Relaxed structures from a DFT study of a Ga vacancy near the interface of Al2O3 on In0.5Ga0.5As(110)

They can include metastable forms and reference structures, such as a clean host or a free molecule. Learned potentials proposed many of the starting structures, and made any amorphous part.

A periodic cell (Al60As54Ga29H4In24O90, net moment 1 μB), relaxed in r2SCAN:
261
Lattice="11.849 0 0 0 12.4576 0 0.4713 -0.3127 30.4117" pbc="T T T"
As 1.637 4.115 0.145
As 1.609 8.215 0.191
As 7.352 8.246 0.178
As 1.614 12.419 0.306
As 7.805 4.125 0.414
Ga 3.079 6.177 0.492
Ga 9.066 1.885 0.627
Ga 8.89 6.435 0.648
Ga 8.933 10.013 0.717
Ga 2.715 10.283 0.811
As 7.722 12.265 0.784
Ga 2.744 2.08 0.852
H 8.527 12.28 2.068
In 0.214 4.12 2.355
In 0.263 8.207 2.445
In 6.109 4.157 2.486
In 6.051 8.202 2.464
In 0.158 12.348 2.493
As 10.474 2.022 2.623
As 4.444 2.11 2.613
As 4.424 6.157 2.588
As 10.424 6.188 2.559
As 4.394 10.247 2.599
As 10.436 10.231 2.641
In 5.832 12.391 2.67
Ga 8.991 2.019 4.643
As 1.683 4.117 4.58
As 7.649 4.104 4.62
Ga 9.024 6.183 4.634
As 1.728 8.214 4.633
As 7.622 8.237 4.59
As 1.721 12.397 4.621
As 7.596 12.398 4.644
Ga 3.056 2.055 4.686
Ga 3.118 6.153 4.67
Ga 3.06 10.303 4.684
Ga 8.985 10.308 4.653
In 0.108 -0.043 6.686
In 6.029 -0.042 6.738
As 10.347 2.024 6.727
In 6.059 4.102 6.723
In 11.947 4.104 6.67
As 4.449 6.166 6.749
As 10.349 6.174 6.73
In 6.053 8.236 6.7
In 11.949 8.245 6.691
As 4.455 10.318 6.716
As 10.359 10.333 6.709
As 4.434 2.039 6.751
As 1.711 -0.04 8.763
As 7.637 -0.044 8.798
Ga 8.994 2.038 8.819
Ga 3.043 2.062 8.81
As 1.678 4.125 8.777
As 7.623 4.109 8.841
Ga 3.061 6.193 8.795
Ga 9.007 6.176 8.825
As 7.645 8.25 8.797
As 1.679 8.258 8.791
Ga 3.059 10.322 8.751
Ga 9.002 10.335 8.778
In 5.948 -0.01 10.798
In 11.974 -0.034 10.844
As 4.437 10.307 10.787
As 10.371 10.341 10.835
As 10.371 2.045 10.899
As 4.399 2.074 10.897
In 6.019 4.136 10.935
In 11.989 4.104 10.905
As 4.402 6.211 10.876
As 10.369 6.172 10.915
In 6.05 8.246 10.883
In 11.97 8.253 10.912
As 7.554 0.064 12.843
Ga 3.093 10.256 12.844
Ga 8.89 10.451 12.799
As 1.799 -0.084 12.873
Ga 3.142 2.008 13.048
Ga 8.978 2.082 12.962
As 1.763 4.097 12.983
As 7.609 4.152 13.049
Ga 3.06 6.21 12.957
Ga 8.998 6.219 12.993
As 7.637 8.289 12.98
As 1.584 8.283 13.086
In 11.928 -0.034 14.801
As 4.531 10.272 14.829
As 10.024 10.626 14.95
As 10.496 2.114 14.975
As 4.428 6.148 15.013
In 12.057 4.212 15.079
As 10.344 6.219 15.103
In 6.087 8.183 15.115
In 6.181 12.289 15.074
As 4.495 1.933 15.205
In 6.037 4.015 15.18
In 11.71 8.49 15.239
As 8.514 11.891 16.466
Ga 2.646 6.479 16.703
Ga 3.037 10.386 16.735
As 1.602 -0.052 16.897
Ga 2.805 2.038 17.078
As 7.982 3.488 17.096
Ga 8.987 5.758 17.14
As 1.449 8.546 17.231
As 1.537 4.311 17.323
Ga 9.919 1.706 17.392
As 7.419 7.67 17.361
H 4.066 10.497 17.907
O 10.297 10.101 18.108
H 7.283 3.666 18.437
O 3.592 6.617 18.352
O 11.027 2.857 18.49
Al 9.04 9.088 18.594
O 3.344 1.444 18.907
O 9.972 5.551 18.912
O 10.401 0.544 18.958
O 5.036 4.016 19.134
Al 11.395 4.495 19.207
Al 10.863 11.305 19.183
Al 2.034 0.044 19.316
Al 3.859 5.246 19.395
Al 3.894 7.795 19.63
O 5.122 9.025 19.569
O 7.786 10.04 19.576
O 5.778 11.838 19.584
Al 6.892 8.475 19.712
O 0.687 11.221 19.65
O 8.787 7.848 19.871
Al 11.185 1.83 20.007
Al 4.061 2.637 19.993
O 2.823 4.067 20.235
Al 4.71 10.664 20.186
O 3.006 11.129 20.172
O 1.086 1.33 20.3
Al 8.986 6.19 20.258
Al 6.299 3.991 20.411
O 0.697 5.631 20.42
Al 1.604 9.915 20.436
O 5.986 2.272 20.461
O 4.611 6.441 20.511
O 2.406 8.25 20.454
O 7.38 5.411 20.559
O 11.769 8.739 20.615
Al 6.257 0.579 20.656
O 10.896 3.585 20.773
O 10.119 10.866 20.796
Al 0.89 7.333 20.937
Al 8.384 11.035 20.88
O 7.99 0.347 21.039
O 6.686 7.935 21.433
Al 1.702 4.568 21.505
Al 5.981 6.278 21.638
O 10.606 1.155 21.659
O 3.561 2.103 21.671
Al 1.872 1.746 21.805
O 5.495 4.463 21.941
O 9.812 5.96 21.865
Al 11.208 9.927 21.895
O 5.007 10.226 21.991
O 5.287 0.377 22.074
Al 8.923 1.331 22.165
Al 10.129 4.194 22.239
O 1.223 10.102 22.182
O 7.783 10.41 22.424
O 1.149 3.175 22.523
Al 6.41 9.268 22.545
O 8.678 3.085 22.566
O 2.654 5.419 22.709
O 0.574 6.992 22.725
Al 11.441 0.38 23.023
O 1.395 0.488 22.972
Al 4.846 1.926 22.98
Al 10.641 7.127 23.01
O 10.444 8.849 23.104
O 5.212 6.56 23.194
Al 4.748 11.572 23.192
Al 4.348 4.992 23.346
O 10.995 11.217 23.302
O 8.89 0.403 23.678
O 11.075 4.355 23.713
Al 1.975 9.657 23.678
O 2.881 8.149 23.82
O 6.435 1.91 23.917
Al 1.97 6.583 23.924
O 4.274 3.377 24.039
Al 7.94 11.344 23.98
O 4.077 0.699 24.139
Al 7.566 3.25 24.097
O 3.253 10.835 24.134
O 6.08 8.741 24.173
O 6.23 11.616 24.181
O 11.156 1.527 24.335
Al 0.439 2.96 24.28
Al 4.51 7.628 24.402
Al 2.335 0.547 24.484
O 6.92 4.719 24.641
O 10.129 6.714 24.633
Al 10.723 9.99 24.558
O 3.591 5.996 24.917
O 0.707 9.64 24.894
O 8.851 10.198 24.949
O 2.046 2.215 24.97
Al 9.499 1.241 25.189
Al 5.966 0.592 25.277
O 8.803 2.874 25.327
Al 11.217 5.31 25.254
O 0.903 6.355 25.394
Al 3.689 2.759 25.573
O 12.066 3.808 25.841
O 7.706 0.387 25.941
Al 6.542 8.497 25.881
O 2.068 -0.236 26.031
O 7.514 6.995 26.048
Al 3.338 10.986 25.952
O 4.816 8.141 26.132
Al 9.265 7.014 26.16
O 5 1.764 26.341
Al 6.846 5.289 26.269
O 10.771 10.269 26.347
O 4.933 11.462 26.323
Al 3.779 5.582 26.647
O 2.987 3.96 26.737
Al 0.654 9.91 26.739
O 10.181 5.617 26.756
O 2.524 9.683 26.822
Al 8.986 10.061 26.774
O 10.076 1.375 26.851
O 7.129 9.794 26.922
Al 8.976 3.016 27.125
O 5.373 5.4 27.076
Al 1.178 6.781 27.137
Al 1.311 3.633 27.224
O 9.441 8.338 27.304
O 2.895 6.931 27.444
O 7.732 4.283 27.463
Al 3.733 8.537 27.518
O 12.149 8.242 27.579
Al 7.919 0.3 27.708
Al 5.756 10.707 27.702
Al 1.759 0.288 27.796
O 0.937 1.942 27.799
O 0.732 5.231 27.939
O 0.494 11.43 27.941
O 9.081 11.43 27.969
Al 4.954 1.182 28.088
Al 11.076 1.817 28.214
O 8.026 1.958 28.241
O 6.285 -0.15 28.31
O 3.381 0.534 28.267
O 10.392 3.465 28.295
Al 10.846 5.169 28.34
O 4.731 9.556 28.488
Al 10.671 8.222 28.622
Al 6.944 3.295 28.828
Al 10.727 11.448 28.775
O 5.423 2.549 29.026
O 10.509 6.567 29.351
O 10.691 0.681 29.489
O 10.589 9.783 29.494
H 4.631 5.876 29.767

A periodic cell (Al60As54Ga29H4In24O90, net moment 1 μB), relaxed in r2SCAN:
261
Lattice="11.849 0 0 0 12.4576 0 0.4713 -0.3127 30.4117" pbc="T T T"
As 1.668 4.099 0.175
As 1.649 8.202 0.202
As 7.388 8.272 0.236
As 1.639 12.389 0.329
As 7.83 4.151 0.439
Ga 3.117 6.159 0.514
Ga 9.099 1.917 0.654
Ga 8.922 6.458 0.683
Ga 8.971 10.045 0.766
As 7.757 12.287 0.826
Ga 2.757 2.052 0.889
Ga 2.745 10.263 0.86
H 8.561 12.313 2.11
In 0.25 4.098 2.392
In 6.138 4.127 2.518
In 0.299 8.189 2.454
In 6.093 8.181 2.529
In 0.192 12.319 2.527
As 4.473 2.073 2.644
As 4.462 6.132 2.613
As 10.46 6.171 2.587
As 4.427 10.218 2.65
As 10.51 1.999 2.656
As 10.467 10.209 2.716
In 5.872 12.356 2.731
As 7.695 4.044 4.64
As 1.721 4.066 4.619
As 1.762 8.164 4.642
Ga 3.093 1.998 4.728
Ga 9.035 1.962 4.689
Ga 3.16 6.103 4.697
Ga 9.06 6.129 4.671
As 7.656 8.184 4.67
Ga 3.093 10.251 4.735
As 1.748 12.341 4.661
As 7.633 12.343 4.716
Ga 9.02 10.253 4.763
In 0.129 4.028 6.708
In 6.119 4.012 6.747
In 0.12 8.168 6.684
In 0.133 12.328 6.727
As 10.383 1.94 6.779
As 4.48 1.964 6.789
As 4.511 6.073 6.763
As 10.372 6.098 6.77
In 6.095 8.168 6.796
As 4.489 10.242 6.776
In 6.073 12.328 6.822
As 10.378 10.25 6.876
As 1.766 8.126 8.717
Ga 3.078 1.986 8.838
As 1.67 4.025 8.835
Ga 3.119 6.053 8.797
Ga 3.096 10.223 8.817
As 1.773 12.338 8.765
Ga 9.041 1.913 8.89
As 7.685 3.985 8.86
Ga 9.034 6.072 8.878
As 7.654 8.137 8.938
As 7.661 12.305 8.916
Ga 8.986 10.22 8.992
As 4.49 6.035 10.846
In 0.227 8.032 10.802
In 0.256 -0.082 10.873
As 4.432 1.954 10.908
In 6.077 3.971 10.936
In 11.889 3.97 10.93
As 4.454 10.19 10.87
In 5.975 12.313 10.922
As 10.322 1.866 11.022
As 10.313 6.08 10.993
In 6.048 8.14 11.04
As 10.646 10.208 11.033
Ga 3.111 5.936 12.866
As 1.776 7.989 12.871
Ga 3.116 10.08 12.933
As 1.929 12.269 12.884
Ga 3.141 1.93 13.028
As 1.683 3.925 12.968
As 7.293 -0.004 13.144
Ga 8.845 1.904 13.097
As 7.519 4.008 13.134
Ga 8.865 6.092 13.082
As 7.472 8.163 13.248
As 10.544 10.2 13.542
Ga 8.251 10.407 14.133
In 11.73 8.117 14.683
In 11.937 12.193 14.678
As 10.445 1.808 15.047
As 4.269 5.978 14.992
In 11.958 3.984 15.07
As 10.241 5.978 15.087
As 4.318 10.067 15.073
As 4.31 1.91 15.255
In 5.938 3.942 15.307
In 5.918 7.974 15.356
In 5.811 12.224 15.392
As 8.069 11.372 16.421
Ga 2.451 6.377 16.601
Ga 2.573 9.955 16.782
Ga 2.629 1.995 17.04
As 0.883 8.224 17.013
As 1.44 12.229 16.973
As 7.954 3.385 17.162
Ga 8.883 5.739 17.173
As 1.428 4.223 17.321
Ga 9.901 1.806 17.445
As 6.821 6.955 17.574
O 3.37 6.705 18.249
H 3.343 9.537 18.185
O 10.546 9.999 18.208
O 11.001 2.897 18.529
H 7.365 3.529 18.562
O 10.386 0.591 18.935
O 3.337 1.488 18.873
O 9.924 5.498 18.909
Al 11.028 11.413 19.019
O 4.933 4.124 19.064
Al 11.396 4.544 19.195
Al 2.087 0.174 19.322
Al 3.772 5.393 19.333
Al 3.82 8.019 19.359
Al 7.064 8.469 19.515
O 5.207 9.141 19.503
Al 9.776 9.193 19.523
O 8.036 9.947 19.474
O 8.822 7.756 19.827
O 0.768 11.31 19.81
Al 3.986 2.758 19.942
O 6.263 11.696 19.911
Al 11.185 1.889 20.019
O 2.756 4.169 20.194
O 3.217 11.316 20.168
O 1.099 1.424 20.283
Al 6.217 4.084 20.306
Al 8.96 6.125 20.261
O 2.251 8.422 20.28
Al 4.898 10.69 20.282
O 5.901 2.357 20.374
O 0.652 5.738 20.385
O 4.492 6.651 20.379
O 7.333 5.435 20.543
Al 1.876 10.158 20.506
O 11.286 8.606 20.637
Al 8.148 11.218 20.645
Al 6.316 0.74 20.73
O 10.035 10.831 20.667
O 10.937 3.645 20.798
Al 0.772 7.461 20.851
O 8.052 0.572 21.034
O 6.714 8.002 21.313
Al 1.651 4.671 21.476
Al 5.879 6.411 21.486
O 3.544 2.192 21.634
O 10.649 1.205 21.656
Al 1.862 1.844 21.803
O 5.361 4.58 21.807
O 9.796 5.997 21.875
Al 11.143 10.014 21.88
O 5.25 0.452 22.045
O 4.999 10.252 22.047
O 1.182 10.023 22.126
Al 8.989 1.443 22.198
Al 10.163 4.268 22.257
O 7.753 10.534 22.294
O 1.148 3.26 22.526
Al 6.464 9.288 22.469
O 8.723 3.175 22.598
O 2.613 5.504 22.684
O 0.562 7.121 22.675
O 1.413 0.549 22.95
Al 11.465 0.462 23.034
Al 4.819 2.018 22.956
Al 10.622 7.225 22.967
O 5.177 6.663 23.085
O 10.409 8.947 23.128
O 11.014 11.29 23.245
Al 4.766 11.645 23.206
Al 4.32 5.086 23.269
O 8.912 0.478 23.681
O 11.108 4.436 23.721
Al 1.957 9.715 23.673
O 2.886 8.235 23.792
O 6.44 2.007 23.866
Al 1.957 6.68 23.881
Al 7.957 11.403 23.863
O 4.272 3.471 23.997
O 4.085 0.779 24.119
Al 7.582 3.342 24.097
O 6.152 8.787 24.116
O 3.219 10.929 24.101
O 6.267 11.725 24.159
O 11.165 1.604 24.34
Al 0.45 3.045 24.288
Al 4.531 7.704 24.341
Al 2.349 0.62 24.469
Al 10.715 10.084 24.543
O 6.908 4.797 24.639
O 10.146 6.794 24.609
O 2.059 2.289 24.95
O 3.617 6.081 24.868
O 0.695 9.734 24.878
O 8.854 10.315 24.909
Al 9.48 1.313 25.21
Al 11.237 5.402 25.245
Al 6.007 0.702 25.251
O 8.811 2.963 25.333
O 0.919 6.45 25.373
Al 3.7 2.852 25.541
O 12.087 3.897 25.844
Al 6.563 8.572 25.837
Al 3.332 11.063 25.932
O 2.063 -0.158 26.015
O 7.719 0.53 25.955
O 7.533 7.073 26.036
Al 9.284 7.101 26.138
O 4.825 8.247 26.063
O 5.005 1.85 26.31
Al 6.855 5.371 26.268
O 10.768 10.371 26.325
O 4.932 11.531 26.28
Al 3.792 5.671 26.599
O 3.001 4.048 26.707
O 10.205 5.712 26.747
Al 0.649 9.996 26.732
Al 8.985 10.158 26.746
O 2.521 9.758 26.793
O 10.092 1.463 26.856
O 7.138 9.877 26.879
Al 8.986 3.098 27.134
O 5.38 5.519 27.063
Al 1.191 6.87 27.124
Al 1.331 3.719 27.225
O 9.452 8.433 27.28
O 2.911 7.018 27.402
O 7.734 4.36 27.469
Al 3.751 8.616 27.465
O 12.152 8.329 27.568
Al 7.922 0.389 27.717
Al 5.762 10.785 27.66
Al 1.76 0.369 27.776
O 0.946 2.024 27.795
O 0.757 5.319 27.938
O 0.494 11.511 27.936
O 9.082 11.511 27.964
Al 4.952 1.265 28.063
Al 11.086 1.902 28.223
O 6.28 -0.073 28.28
O 3.381 0.61 28.251
O 8.054 2.038 28.265
O 10.407 3.556 28.295
Al 10.865 5.258 28.332
O 4.749 9.622 28.441
Al 10.668 8.299 28.615
Al 6.962 3.366 28.842
Al 10.727 11.521 28.785
O 5.435 2.626 28.998
O 10.519 6.647 29.346
O 10.705 0.756 29.494
O 10.594 9.853 29.503
H 4.664 5.851 29.784

A periodic cell (Al60As54Ga29H4In24O90, charge +1), relaxed in r2SCAN:
261
Lattice="11.849 0 0 0 12.4576 0 0.4713 -0.3127 30.4117" pbc="T T T"
As 1.685 4.141 0.136
As 1.659 8.24 0.176
As 7.368 8.27 0.196
As 1.665 12.452 0.296
As 7.823 4.146 0.429
Ga 3.128 6.202 0.486
Ga 9.079 1.908 0.656
Ga 8.903 6.46 0.671
Ga 8.948 10.033 0.74
Ga 2.762 10.309 0.799
As 7.741 12.286 0.806
Ga 2.801 2.113 0.852
H 8.557 12.3 2.083
In 0.258 4.135 2.349
In 0.306 8.223 2.427
In 6.148 4.172 2.511
In 6.082 8.219 2.486
In 0.205 12.369 2.486
As 10.518 2.039 2.627
As 4.488 2.125 2.627
As 4.465 6.17 2.589
As 10.468 6.203 2.555
As 10.483 10.25 2.637
As 4.432 10.268 2.601
In 5.873 12.405 2.708
As 1.731 4.122 4.578
As 7.71 4.11 4.628
Ga 9.084 6.187 4.639
As 1.778 8.221 4.614
As 7.682 8.243 4.594
As 1.767 12.406 4.621
Ga 9.05 2.025 4.656
Ga 3.102 2.06 4.697
Ga 3.162 6.158 4.666
Ga 3.104 10.312 4.682
Ga 9.04 10.318 4.654
As 7.652 12.406 4.673
In 0.177 -0.037 6.7
As 10.416 2.025 6.737
In 0.176 4.097 6.686
In 6.118 4.097 6.723
As 4.509 6.16 6.739
As 10.421 6.167 6.732
In 0.166 8.24 6.675
In 6.103 8.236 6.692
As 4.512 10.321 6.71
As 10.431 10.334 6.7
In 6.09 -0.044 6.774
As 4.495 2.035 6.759
Ga 9.055 10.33 8.742
As 1.78 -0.048 8.784
As 7.71 -0.046 8.837
Ga 3.144 2.033 8.839
Ga 9.07 2.032 8.825
As 1.766 4.099 8.797
As 7.693 4.094 8.833
Ga 3.141 6.176 8.79
Ga 9.071 6.161 8.813
As 1.768 8.248 8.762
As 7.715 8.24 8.781
Ga 3.139 10.324 8.753
As 4.549 10.317 10.778
As 10.479 10.335 10.787
In 0.216 -0.004 10.882
In 6.111 -0.045 10.911
As 4.507 2.023 10.946
As 10.413 2.03 10.922
In 0.191 4.085 10.899
In 6.123 4.093 10.942
As 4.508 6.17 10.867
As 10.425 6.16 10.907
In 0.203 8.215 10.862
In 6.121 8.235 10.855
Ga 8.863 10.357 12.584
Ga 3.171 10.324 12.79
Ga 3.132 6.176 12.912
As 1.796 -0.098 12.965
Ga 3.156 1.981 13.049
Ga 9.091 2.042 13.042
As 1.806 4.079 12.98
Ga 9.103 6.17 13.015
As 7.706 8.244 13.012
As 1.765 8.277 12.953
As 7.688 -0.019 13.055
As 7.684 4.115 13.079
As 4.535 10.365 14.846
In 11.763 11.822 14.785
In 11.893 8.795 14.937
As 10.627 1.825 14.983
In 12.04 4.096 15.039
As 4.419 6.151 15.012
As 10.543 6.353 15.037
In 5.997 8.233 15.046
As 4.499 1.96 15.194
In 6.043 4.055 15.175
In 6.22 -0.115 15.283
Ga 2.587 6.496 16.655
As 9.081 10.082 16.713
Ga 3.038 10.406 16.766
As 1.529 -0.068 16.892
Ga 2.769 2.038 17.002
As 8.005 3.735 16.992
Ga 9.083 5.97 17.008
As 1.391 8.57 17.14
As 7.527 7.981 17.209
Ga 9.773 1.677 17.321
As 1.507 4.296 17.303
As 7.921 12.185 17.334
H 4.07 10.564 17.955
O 10.248 9.985 18.249
H 7.312 3.9 18.336
O 3.519 6.66 18.322
O 10.912 2.834 18.462
O 3.364 1.448 18.876
O 9.973 5.537 18.86
O 10.442 0.522 18.979
O 4.952 4.065 19.11
Al 11.369 4.464 19.128
Al 10.931 11.362 19.184
Al 2.076 0.13 19.256
Al 3.753 5.279 19.368
Al 3.821 7.84 19.588
Al 6.986 8.418 19.637
O 5.122 9.021 19.568
Al 9.675 9.092 19.737
O 7.992 9.846 19.7
O 0.73 11.165 19.704
O 8.723 7.639 19.868
Al 11.17 1.841 19.979
Al 3.989 2.679 19.974
O 6.225 11.587 20.032
O 2.745 4.08 20.22
Al 8.97 6.006 20.249
O 3.148 11.265 20.221
O 1.087 1.337 20.274
O 2.25 8.349 20.349
Al 4.815 10.619 20.3
O 5.9 2.288 20.377
Al 6.205 4.007 20.377
O 0.665 5.677 20.396
O 7.316 5.372 20.522
O 4.495 6.483 20.504
Al 1.832 10.095 20.513
O 11.245 8.543 20.628
O 10.033 10.746 20.715
Al 8.029 11.196 20.747
Al 6.269 0.677 20.773
O 10.905 3.599 20.754
Al 0.739 7.38 20.887
O 8.009 0.524 21.087
O 6.654 7.93 21.395
Al 1.635 4.596 21.496
Al 5.899 6.301 21.606
O 10.635 1.162 21.663
O 3.524 2.144 21.666
Al 1.84 1.764 21.802
O 5.411 4.483 21.908
O 9.788 5.923 21.871
Al 11.141 9.952 21.953
O 5.196 0.402 22.078
O 1.146 9.962 22.136
O 4.943 10.185 22.076
Al 8.978 1.394 22.222
Al 10.169 4.192 22.257
O 7.718 10.481 22.379
O 1.109 3.182 22.519
Al 6.412 9.25 22.541
O 8.71 3.126 22.605
O 2.587 5.433 22.712
O 0.525 7.067 22.692
O 1.386 0.482 22.963
Al 4.783 1.964 23.007
Al 10.586 7.141 23.005
Al 11.437 0.411 23.051
O 10.377 8.873 23.147
O 5.157 6.581 23.17
Al 4.715 11.589 23.233
Al 4.286 5.017 23.341
O 10.988 11.232 23.274
O 8.901 0.425 23.701
O 11.103 4.384 23.726
Al 1.928 9.656 23.701
O 2.852 8.171 23.809
O 6.413 1.948 23.886
Al 1.924 6.612 23.912
Al 7.918 11.373 23.945
O 4.236 3.407 24.05
Al 7.555 3.284 24.111
O 3.179 10.875 24.128
O 4.051 0.722 24.163
O 6.091 8.732 24.172
O 6.218 11.669 24.179
Al 0.434 2.987 24.308
O 11.143 1.552 24.355
Al 4.486 7.643 24.4
Al 2.308 0.56 24.496
O 6.893 4.746 24.646
O 10.091 6.714 24.628
Al 10.676 10.025 24.581
O 3.555 6.02 24.908
O 0.655 9.669 24.892
O 8.824 10.251 24.942
O 2.027 2.232 24.965
Al 9.466 1.262 25.226
Al 5.958 0.634 25.285
O 8.785 2.905 25.345
Al 11.2 5.332 25.272
O 0.869 6.396 25.387
Al 3.663 2.784 25.591
O 12.056 3.835 25.866
Al 6.517 8.509 25.892
O 2.019 -0.215 26.04
O 7.691 0.444 25.954
Al 3.299 11.019 25.969
O 7.49 7.013 26.065
O 4.783 8.176 26.12
Al 9.239 7.034 26.163
O 4.997 1.806 26.341
Al 6.82 5.308 26.279
O 4.907 11.478 26.298
O 10.739 10.322 26.352
Al 3.746 5.607 26.642
O 2.96 3.984 26.744
O 10.162 5.646 26.766
O 2.488 9.703 26.812
Al 0.62 9.947 26.757
Al 8.952 10.099 26.778
O 10.058 1.404 26.874
O 7.103 9.821 26.914
Al 8.955 3.049 27.148
O 5.34 5.433 27.066
Al 1.149 6.818 27.14
Al 1.291 3.666 27.265
O 9.42 8.374 27.288
O 2.867 6.959 27.432
O 7.704 4.31 27.479
Al 3.702 8.563 27.519
O 12.118 8.279 27.576
Al 7.898 0.336 27.725
Al 5.729 10.739 27.689
Al 1.733 0.312 27.827
O 0.918 1.969 27.82
O 0.711 5.272 27.95
O 0.469 11.452 27.958
O 9.051 11.46 27.979
Al 4.941 1.22 28.091
O 3.373 0.558 28.225
Al 11.058 1.847 28.235
O 6.257 -0.12 28.297
O 8.01 1.989 28.264
O 10.378 3.498 28.306
Al 10.825 5.204 28.354
O 4.703 9.591 28.475
Al 10.638 8.253 28.622
Al 10.699 11.477 28.791
Al 6.932 3.324 28.86
O 5.407 2.576 29.043
O 10.495 6.605 29.354
O 10.683 0.706 29.503
O 10.571 9.81 29.494
H 4.684 5.897 29.763
